Simulation summary

Ta(110) (clean surface), surface Ta atom (bonded to H and 10 Ta, and to 2 C of the adsorbate; 0.1 Å above the adsorbate-free surface's top heavy atom) beside reacted ZnEt2 (split into C2H5Zn (on Ta) and C2H5 (on Ta)), adsorbed at a surface density of 0.81 × 10¹⁴ per cm² by r2SCAN+rVV10 (remark: other products may be lower) -> bond length Ta-H 2.10 Å, shortest bond length Ta-Ta 2.86 Å, longest bond length Ta-Ta 3.32 Å, shortest bond length Ta-C (to the adsorbate) 2.33 Å, longest bond length Ta-C (to the adsorbate) 2.58 Å